Crystal; Space group; Functional; G-modulus [GPa]; Modulus of elasticity [GPa]
tetragonal Na3PS4; P-421c, no. 114; r2SCAN+rVV10; 10; 26